Simulation summary

an O vacancy near the interface of amorphous HfO2 on amorphous In2O3, 2.0 Å into the amorphous HfO2 from interface 1, at a site bonded to 3 Hf + 1 In by HISS (remark: one site in one model; shallow levels aren't counted; a lower state of another sort isn't counted; a lower structure may be missing) → Fermi-level-independent charge state in the band gap of amorphous In2O3 2 e